Calculated properties

According to PBEsol, CdB₂O₄ (Cccm, no. 66) (uniaxial strain ∥ [100]: -0.8%) (remark: without LO-TO splitting) has a highest Γ-point phonon frequency of 1234 cm⁻¹.
At the PBEsol level, SiC (P4₂/mnm, no. 136) (+1.6% biaxial strain parallel to (001), zero out-of-plane strain) shows a total energy per atom referenced to zero strain of 7.965 meV atom⁻¹ and an average in-plane stress (tensile positive) of 7.490 GPa.